Formula & System & Theory & Remark & Result \\
\hline
non-crystalline InGaZnO$_4$ carrying 6.9 OH per nm² of surface & intact adsorbed Ta(NMe2)5, surface concentration Γ = 0.86 nm⁻² & r²SCAN on r²SCAN+rVV10 geometries & one small patch, and a learned potential made the glass; the surface is metastable, as it has a lower form; at best metastable, as a reacted form is lower & ΔE$_{vac}$ relative to the adsorbate-free surface -0.59 eV \\
reaction Ir(C2H4)2(Cp)* → Ir(C2H4)2* + (Cp)* on Ir(211) & - & r²SCAN+rVV10//rev-vdW-DF2 & this method puts whole depositions too far uphill & ΔE$_r$ (each adsorbed species calculated separately) -2.20 eV \\
amorphous indium gallium zinc oxide with an atomic ratio of In:Ga:Zn = 2:1:3 & Zn atom (bonded to 5 O; 3.49 Å from the defect) at interstitial H (charge -1; as H on metal; nearest metals Ga at 1.6 Å, Ga at 2.0 Å, Zn at 2.6 Å, Zn at 3.1 Å and In at 3.3 Å) & LAK on r²SCAN geometries & such values missed their lab check; a learned potential made the glass; usually not the lowest form at this charge; the sign means little, as η is near 1 & ⁶⁷Zn C_Q -15.1 MHz \\
non-crystalline Al$_2$O$_3$ with 7.2 surface OH groups per square nanometer & reaction O-H* + MoO2Br2 → O-MoOBr2(OH)*, 1.11 nm² supercell, gas pressure 10 Pa & transition-state theory on ωB97M-V//r²SCAN+rVV10 & r2SCAN+rVV10 missed its lab check on sticking probabilities; includes a surface proton's move; one patch of a glass that a learned potential made; the slab has a lower form; with estimated vibrations & log10[k(250 °C)/s⁻¹] for the adsorbed precursor state reacting 2.5 \\